When the band of the bend of SiH bonded to three Si (the lower in wavenumber of 2 such; 2 modes per cell) at the reacting site after the step Ge2H6(g) → GeH3* + GeH3* (at two bonded surface atoms (bare Ge and bare Ge)) on otherwise H-passivated (110) surface of Si (simulation cell of 1.3 nm²) is calculated with rev-vdW-DF2 (remark: the product may have lower forms), the harmonic wavenumber (intensity-weighted mean) is 590 cm-1.
We ran rev-vdW-DF2 on the band of the bend of OH bonded to Hf and Si (one mode per cell) at the reacting site before the step O-HfBr3* + H2S → O-HfBr2(SH)* + HBr (earlier: HfBr4 binds at O-H and loses Br as HBr) on OH-terminated α-cristobalite SiO₂(101) with 4.9 single Si-OH groups per nm² (simulation cell of 1.6 nm²) (remark: such values missed their lab check in r2SCAN+rVV10) and found that its harmonic wavenumber is 1123 cm-1.
We ran HSE06 at r2SCAN's lattice on the Se_As-Si_As associate in gallium arsenide (GaAs) (charge 0, Cs symmetry, local vibrational mode: the 2nd highest of 3) and found that its harmonic wavenumber (64-site cell, one k-point) is 409 cm-1.
We ran r2SCAN+rVV10 on the band of the Si-Cl stretch of Cl bonded to Si (one mode per cell) at the reacting site after the step N-H* + SiMe3Cl → N-SiMe2Cl* + CH4 on β-Si3N4(0001) with 6.0 NH2 and 6.0 NH per nm² (1.5 nm² cell) (remark: such values missed their lab check in r2SCAN+rVV10; the product may have lower forms; less sure, as it couples to atoms that were held) and found that its harmonic wavenumber is 458 cm-1 and its harmonic wavenumber with D in place of H is 439 cm-1.
When the band of the O-H stretch of OH bonded to two Hf (one mode per cell) at the reacting site before the step O-MoF5* + H2O → O-MoF4(OH)* + HF (earlier: MoF6 binds at O-H and loses F as HF) on hydroxylated m-HfO₂(1̄11) with 2.3 terminal and 2.3 bridging OH groups per nm² (simulation cell of 1.3 nm²) is calculated with rev-vdW-DF2 (remark: such values missed their lab check in r2SCAN+rVV10; other bonds also changed, which the equation doesn't show), the harmonic wavenumber is 3705 cm-1.
We ran r2SCAN+rVV10 on the band of the bend of CH bonded to two C and Ru (mixed with the C-C stretch of CH bonded to two C and Ru; the 4th highest in wavenumber of 6 such; 6 modes per cell) at the reacting site after the step Ru(EtCp)2 → C14H17Ru* + H* (Ru(EtCp)2 dissociates at a C-H bond of an ethyl's CH3) on Ir(111) surface with a (2×2) overlayer of O in fcc hollows at 0.25 ML coverage (simulation cell of 1.0 nm²) (remark: such values missed their lab check in r2SCAN+rVV10; the product may have lower forms) and found that its harmonic wavenumber (intensity-weighted mean) is 1045 cm-1 and its harmonic wavenumber with D in place of H is 790 cm-1.
When Si on Al's site next to interstitial O in alpha-Al2O3 (space group R-3c) (charge +1, C1 symmetry, local vibrational mode: the 2nd highest of 2, shared by the defect's O and Si) is calculated with PBEsol at r2SCAN's lattice (remark: its lab check passed, but had no case like this), the harmonic wavenumber is 916 cm-1.
When the Ge_Zr-Si_Zr associate in monoclinic zirconia (space group P2₁/c) (charge -2, C1 symmetry, local vibrational mode: the highest of 3) is calculated with RPBE at r2SCAN's lattice (remark: its lab check passed, but had no case like this; the structure may be metastable in r2SCAN), the harmonic wavenumber is 895 cm-1.